Simulation summary

- monoclinic LaP5 (P21/m), biaxial ε∥ = -1.5%, (001) plane: PBEsol (remark: doubtful: this method may have relaxed the cell to another structure than the given one) E_strained − E_unstrained 4.561 meV per atom, mean in-plane stress σ∥ (positive = tensile) -2.502 GPa
- tetragonal Sr2FeSn2O7 (P-421m): r2SCAN net magnetization 0.00 μB/atom
- rhombohedral CaGa2As2 (R-3m), using the CaGa2Sb2 cell parameters: PBE mean NN distance 2.785 Å, average As-site bond length (3 nearest neighbors) 2.719 Å
- BeNi (Pm-3m), +1.6% biaxial strain in the (001) plane: PBEsol mass per unit volume 6.430 g cm⁻³, mean NN distance 2.248 Å, shortest Be nearest-neighbour distance 2.248 Å, d_max from Be to its first coordination shell 2.248 Å, strain perpendicular to the (001) plane -1.779 %; vs experiment: unstrained BeNi (Pm-3m): density 6.252 g/cm³ (X-ray density)